First-principles data

Crystal; System; Theory; Remark; Result
R3m-phase InGaZnO4 doped on the In site at Nb/(Nb + In) = 11.1 at.% (1.4×10²¹ Nb atoms/cm³); crystal with Ga and Zn in separate layers, periodic array of neutral dopants, at the undoped r2SCAN lattice, lowest competing form, site symmetry m; DFT (r2SCAN); not checked against measurements; "energy relative to the preferred form with site symmetry m 0.09 eV; mean NN distance d_NN of Nb 2.168 Å; smallest interatomic separation between Nb and its nearest neighbors (NN) 2.056 Å; longest first-neighbour distance around the niobium atom 2.502 Å; Nb off-centering distance 0.28 Å; magnetic moment per dopant atom 1.02 μ_B"
Se-site-doped 2H-WSe2 (P63/mmc) with an atomic ratio F/(Se + F) of 2.08% (6.7×10²⁰ cm⁻³); bulk layered crystal, periodic array of neutral dopants, at the undoped r2SCAN+rVV10 lattice, a competing form, site symmetry 3m; r²SCAN+rVV10; not checked against measurements; "energy relative to the preferred form with site symmetry m 0.24 eV; mean NN distance d_NN of F 2.306 Å; F off-centering distance 0.34 Å; magnetic moment per dopant atom 0.92 μ_B"
MgZnO2 (Pmc2₁) with 3.12% H substitution for O (1.3×10²¹ cm⁻³); ordered alloy, periodic array of neutral dopants, site beside 2 Mg and 2 Zn, at the undoped r2SCAN lattice, a competing form, moved to the site beside 2 Mg and 2 Zn, site symmetry m; DFT (r2SCAN); not checked against measurements; "energy relative to the preferred form with site symmetry m 0.05 eV; mean NN distance d_NN of H 2.061 Å; smallest interatomic separation between H and its nearest neighbors (NN) 1.899 Å; longest first-neighbour distance around the hydrogen atom 2.150 Å; H off-centering distance 0.14 Å"